DFT results

Formula & System & Method & Remark & Result \\
\hline
Si dangling bond (three O back bonds) near the SiO$_{2}$/Si(001) interface (model 3) & 3.6 Å into the amorphous SiO2 from interface 2, total charge 0, reaction: Si• + H2O → Si-OH + H & HSE & one path at one site in one model; the released atom ends up bonded, not free; not checked against measurements & E$_{a}$ (forward) 0.99 eV \\
near-interface dangling-bond defect on a Si atom bonded to three C atoms, in SiO$_{2}$ on the polar (0001)/(000-1) surfaces of 4H-SiC & 0.8 Å into the 4H-SiC from interface 1, the Si face, (0001), of 4H-SiC against SiO2, total charge 0, reaction: Si-H + HCl → Si-Cl + H2 & r2SCAN+rVV10 & one path at one site in one model; not checked against measurements & E$_{a}$ (forward) 1.39 eV; reverse energy barrier 1.21 eV; energy of the final state relative to the initial state 0.19 eV \\
regular O atom near the a-HfO$_{2}$/a-In$_{3}$GaZn$_{2}$O$_{8}$ interface & 2.5 Å into the amorphous In3GaZn2O8 from interface 1, total charge +1, reaction: O-H → H on another O, sought towards the channel's middle & HISS & one path at one site in one model; not checked against measurements & E$_{a}$ (forward) 0.32 eV; reverse energy barrier 0.87 eV; energy of the final state relative to the initial state -0.55 eV \\
O vacancy near the interfaces of HfO$_{2}$ over SiO$_{2}$ on Si(001) & 1.1 Å into the amorphous SiO2 from interface 1, the upper (001) face of Si against SiO2, total charge 0, reaction: Si-Si + HF → Si-F + H-Si & RPBE & one path at one site in one model; may include a change elsewhere in the stack; not checked against measurements & E$_{a}$ (forward) 1.11 eV; reverse energy barrier 2.69 eV; energy of the final state relative to the initial state -1.58 eV \\
O3≡Si• dangling bond near the SiO$_{2}$/Si$_{0.5}$Ge$_{0.5}$(001) interface, with the Si$_{0.5}$Ge$_{0.5}$ pseudomorphically strained to Si & 3.6 Å into the amorphous SiO2 from interface 2, total charge 0, reaction: Si• + HF → Si-F + H & RPBE & one path at one site in one model; the released atom ends up bonded, not free; more than one step, with one saddle converged; not checked against measurements & E$_{a}$ (forward) 0.92 eV \\
an O vacancy near the interface of amorphous Al2O3 on amorphous InGaZnO4 & 5.1 Å into the amorphous Al2O3 from interface 1, total charge +1, reaction: H in the O vacancy → the vacancy + H on a nearby anion & HSE & one path at one site in one model; not checked against measurements & E$_{a}$ (forward) 2.34 eV; reverse energy barrier 0.69 eV; energy of the final state relative to the initial state 1.65 eV \\
Si4O5N2 on Si(001) & Si dangling bond (backed by three Si, a centre of the Pb family) near the interface, 0.9 Å into the Si from interface 1, total charge 0, reaction: Si• + HF → Si-F + H & HSE & one path at one site in one model; a route with other bond changes is lower; the released atom ends up bonded, not free; an end point may not be fully relaxed; more than one step, with one saddle converged; the path dips below its start; not checked against measurements & E$_{a}$ (forward) 0.72 eV \\
nitrogen vacancy near the Al$_{2}$O$_{3}$/GaN(0001) interface & 4.1 Å into the GaN from interface 1, the Ga face, (0001), of GaN against Al2O3, total charge +2, reaction: H in the N vacancy → the vacancy + H on a nearby anion & HSE & one path at one site in one model; not checked against measurements & E$_{a}$ (forward) 2.32 eV \\
unsaturated bond on a Ge atom bonded to three other Ge atoms, close to the interface of GeO$_{2}$ on Ge(001) & 0.9 Å into the Ge from interface 1, total charge 0, reaction: Ge• + H2 → Ge-H + H & RPBE & one path at one site in one model; not checked against measurements & E$_{a}$ (forward) 1.72 eV \\
regular O site near the interface between amorphous InGaZnO$_{4}$ and amorphous SiO$_{2}$ on top of it, model 2 & 1.8 Å into the amorphous SiO2 from interface 2, total charge +1, reaction: O-H → H on another O, sought towards the channel's middle & HISS & one path at one site in one model; not checked against measurements & E$_{a}$ (forward) 0.86 eV; reverse energy barrier 0.02 eV; energy of the final state relative to the initial state 0.83 eV \\
V_O defect in the interface region of a-HfO$_{2}$ on a-InGa$_{3}$Zn$_{2}$O$_{8}$ & 0.9 Å into the amorphous HfO2 from interface 2, total charge +2, reaction: H in the O vacancy + H on a nearby anion → the vacancy + H2 & HSE & one path at one site in one model; not checked against measurements & E$_{a}$ (forward) 1.70 eV; reverse energy barrier 0.35 eV; energy of the final state relative to the initial state 1.35 eV \\
regular Si-N bond near the interface of Si2N2O on Si(001) & 2.2 Å into the amorphous Si2N2O from interface 1, total charge 0, reaction: Si-N + H2 → Si-H + H-N & HSE & one path at one site in one model; not checked against measurements & E$_{a}$ (forward) 0.89 eV; reverse energy barrier 1.77 eV; energy of the final state relative to the initial state -0.88 eV \\
an N dangling bond (backed by two Si) near the interface of Si3N4 on the polar faces of GaN & 3.3 Å into the amorphous Si3N4 from interface 2, the N face, (000-1), of GaN against Si3N4, total charge 0, reaction: N• + H2 → N-H + H & r²SCAN & one path at one site in one model; the released atom ends up bonded, not free; more than one step, with one saddle converged; not checked against measurements & E$_{a}$ (forward) 0.35 eV \\
a regular O atom near the interface of amorphous Al2O3 on amorphous InGaZn4O7 & 6.7 Å into the amorphous InGaZn4O7 from interface 2, total charge +1, reaction: O-H → H on another O, sought towards the channel's middle & r²SCAN & one path at one site in one model; not checked against measurements & E$_{a}$ (forward) 0.88 eV \\
SiO2 on Si0.75Ge0.25(001) strained to Si & Si dangling bond (backed by two Si and one Ge, a centre of the Pb family) near the interface, 0.9 Å into the Si0.75Ge0.25 from interface 1, total charge 0, reaction: Si-H + H′2 → Si-H′ + HH′ & r²SCAN & one path at one site in one model; the same calculation in HSE06 missed its lab check & E$_{a}$ (forward) 2.50 eV; reverse energy barrier 2.40 eV; energy of the final state relative to the initial state 0.10 eV \\
V_O defect in the interface region of a-HfO$_{2}$ on a-InGaZn$_{4}$O$_{7}$ & 1.0 Å into the amorphous HfO2 from interface 1, total charge 0, reaction: the O vacancy + H2 → 2 H on its cations & HSE & one path at one site in one model; not checked against measurements & E$_{a}$ (forward) 0.15 eV; reverse energy barrier 1.67 eV; energy of the final state relative to the initial state -1.52 eV \\
an O vacancy near the interface of amorphous HfO2 on amorphous InGaZnO4 & 0.8 Å into the amorphous InGaZnO4 from interface 1, total charge +2, reaction: H in the O vacancy + H on a nearby anion → the vacancy + H2 & HISS & one path at one site in one model; not checked against measurements & E$_{a}$ (forward) 1.47 eV; reverse energy barrier 0.51 eV; energy of the final state relative to the initial state 0.97 eV \\
near-interface Si dangling bond with two Si and one Ge back-bonds in the HfO$_{2}$/SiO$_{2}$/Si-strained Si$_{0.75}$Ge$_{0.25}$(001) stack & 0.4 Å into the Si0.75Ge0.25 from interface 1, the upper (001) face of Si0.75Ge0.25 against SiO2, total charge 0, reaction: among the atoms of Si• + HF, a step that breaks Ge-Si, Hf-F and O-H and forms Si-F and Si-H & r²SCAN & one path at one site in one model; a more direct path may be much lower; not checked against measurements & E$_{a}$ (forward) 2.87 eV; reverse energy barrier 2.07 eV \\
a Si dangling bond (backed by three C) near the interface of Al2O3 on 4H-SiC(0001) & 0.8 Å into the 4H-SiC from interface 1, the Si face, (0001), of 4H-SiC against Al2O3, total charge 0, reaction: Si• + H2O → Si-OH + H & r²SCAN & one path at one site in one model; an end point may not be fully relaxed; more than one step, with one saddle converged; not checked against measurements & E$_{a}$ (forward) 0.26 eV \\
O vacancy near the interface of amorphous Al$_{2}$O$_{3}$ on the (001) surface of bixbyite In$_{2}$O$_{3}$ & 2.5 Å into the bixbyite In2O3 from interface 2, total charge 0, reaction: the O vacancy + H2 → 2 H on its cations & HISS & one path at one site in one model; not checked against measurements & E$_{a}$ (forward) 0.32 eV; reverse energy barrier 1.62 eV; energy of the final state relative to the initial state -1.30 eV \\
C dangling bond (backed by three C) near the interface of SiO2 on diamond(111) & 0.7 Å into the diamond from interface 1, total charge 0, reaction: C• + H2 → C-H + H & r²SCAN & one path at one site in one model; not checked against measurements & E$_{a}$ (forward) 0.60 eV; reverse energy barrier 0.46 eV; energy of the final state relative to the initial state 0.14 eV \\
an O vacancy near the interface of amorphous Al2O3 on amorphous InGa3Zn2O8 & 0.3 Å into the amorphous InGa3Zn2O8 from interface 1, total charge +1, reaction: H in the O vacancy → the vacancy + H on a nearby anion & HSE & one path at one site in one model; not checked against measurements & E$_{a}$ (forward) 1.67 eV; reverse energy barrier 1.87 eV; energy of the final state relative to the initial state -0.19 eV \\
regular network Hf-O bond near the interface of a-In$_{2}$O$_{3}$ with an a-HfO$_{2}$ overlayer & 1.5 Å into the amorphous HfO2 from interface 2, total charge 0, reaction: Hf-O + H2O → Hf-OH + H-O & RPBE & one path at one site in one model; the bonds that change differ from those named; not checked against measurements & E$_{a}$ (forward) 0.55 eV; reverse energy barrier 0.41 eV; energy of the final state relative to the initial state 0.13 eV \\
near-interface N dangling bond back-bonded to three Ga atoms in Al$_{2}$O$_{3}$/Al$_{0.25}$Ga$_{0.75}$N(0001) & 1.0 Å into the Al0.25Ga0.75N from interface 2, the N face, (000-1), of Al0.25Ga0.75N against Al2O3, total charge 0, reaction: N-H + H′2 → N-H′ + HH′ & r²SCAN & one path at one site in one model; not checked against measurements & E$_{a}$ (forward) 1.92 eV; reverse energy barrier 1.92 eV; energy of the final state relative to the initial state 0.00 eV \\
regular Si-N bond near the interface of Si3N4 on Si(001) & 0.5 Å into the Si from interface 1, total charge 0, reaction: Si-N + H2O → Si-OH + H-N & RPBE & one path at one site in one model; the start is hardly a minimum; not checked against measurements & E$_{a}$ (forward) 0.02 eV; energy of the final state relative to the initial state -0.49 eV \\
unsaturated bond on a Si atom bonded to three other Si atoms, close to the interface of Al$_{2}$O$_{3}$ on Si(001) & 0.9 Å into the Si from interface 1, the upper (001) face of Si against Al2O3, total charge +1, reaction: Si-H + H in a bond of the channel → bare Si + H2 & HISS & one path at one site in one model; an end point may not be fully relaxed; more than one step, with one saddle converged; the path dips below its start; the same calculation in HSE06 missed its lab check & E$_{a}$ (forward) 0.49 eV \\
Ge dangling bond bonded to two Si atoms and one Ge atom near the interface between SiO$_{2}$ and fully relaxed Si$_{0.25}$Ge$_{0.75}$(001) & 0.9 Å into the Si0.25Ge0.75 from interface 1, total charge 0, reaction: Ge• + H2 → Ge-H + H & HISS & one path at one site in one model; the released atom ends up bonded, not free; the same calculation in HSE06 missed its lab check & E$_{a}$ (forward) 0.89 eV \\
threefold-coordinated Si atom with one dangling bond and three N neighbours, near the interface between Si$_{3}$N$_{4}$ and the polar faces of Al$_{0.25}$Ga$_{0.75}$N & 1.0 Å into the amorphous Si3N4 from interface 2, the N face, (000-1), of Al0.25Ga0.75N against Si3N4, total charge 0, reaction: Si• + H2O → Si-OH + H & HISS & one path at one site in one model; the released atom ends up bonded, not free; not checked against measurements & E$_{a}$ (forward) 1.32 eV; reverse energy barrier 0.93 eV; energy of the final state relative to the initial state 0.39 eV \\